{"formula": "bismuth copper chromium oxide BiCu3Cr4O12", "sg": "Im-3, no. 204", "xc": "r2SCAN+U", "Cr-site μ_spin magnitude (incl. SOC) [Bohr magnetons]": 2.25}
{"formula": "rubidium protactinium neptunium sulfide Rb3PaNp3S8", "sg": "R-3m, no. 166", "xc": "r2SCAN+rVV10", "Pa-site μ_spin magnitude (incl. SOC) [Bohr magnetons]": 0.86, "Np-site μ_spin magnitude (incl. SOC) [Bohr magnetons]": 3.50, "net spin moment with SOC [μB per formula unit]": 12.54}
{"formula": "intermetallic NpCo2", "sg": "R3m, no. 160", "xc": "DFT-r2SCAN", "Np-site μ_spin magnitude (incl. SOC) [Bohr magnetons]": 3.04}
{"formula": "Ti4VIr5", "sg": "Pmmm", "xc": "DFT-r2SCAN", "V-site μ_spin magnitude (incl. SOC) [Bohr magnetons]": 0.69, "net spin moment with SOC [μB per formula unit]": 0.44}
{"formula": "rubidium cobalt plutonium sulfide RbCoPuS3", "sg": "Cmcm, no. 63", "xc": "DFT-r2SCAN", "Co-site μ_spin magnitude (incl. SOC) [Bohr magnetons]": 2.14, "Pu-site μ_spin magnitude (incl. SOC) [Bohr magnetons]": 4.16}
{"formula": "V2Pd9Sn", "sg": "P4/mmm", "xc": "DFT-r2SCAN", "V-site μ_spin magnitude (incl. SOC) [Bohr magnetons]": 1.68}
{"formula": "cesium indium plutonium iodide CsIn2PuI6", "sg": "P1, no. 1", "xc": "r2SCAN+rVV10", "Pu-site μ_spin magnitude (incl. SOC) [Bohr magnetons]": 4.77}
{"formula": "manganese americium sulfide MnAmS3", "sg": "Pnma, no. 62", "xc": "DFT-r2SCAN", "Mn-site μ_spin magnitude (incl. SOC) [Bohr magnetons]": 3.65, "Am-site μ_spin magnitude (incl. SOC) [Bohr magnetons]": 5.91, "S-site μ_spin magnitude (incl. SOC) [Bohr magnetons]": 0.12, "net spin moment with SOC [μB per formula unit]": 9.84}
{"formula": "K3Mg2PuCl9", "sg": "C2/m", "xc": "r2SCAN+rVV10", "Pu-site μ_spin magnitude (incl. SOC) [Bohr magnetons]": 5.22, "net spin moment with SOC [μB per formula unit]": 5.85}
{"formula": "potassium magnesium neptunium sulfide K2MgNp2S6", "sg": "C2/m, no. 12", "xc": "r2SCAN+rVV10", "Np-site μ_spin magnitude (incl. SOC) [Bohr magnetons]": 2.73}
{"formula": "intermetallic Nb6VPt", "sg": "Pm-3, no. 200", "xc": "DFT-r2SCAN", "V-site μ_spin magnitude (incl. SOC) [Bohr magnetons]": 1.31, "net spin moment with SOC [μB per formula unit]": 1.50}
{"formula": "HfCoIrAl", "sg": "F-43m", "xc": "DFT-r2SCAN", "Co-site μ_spin magnitude (incl. SOC) [Bohr magnetons]": 1.43}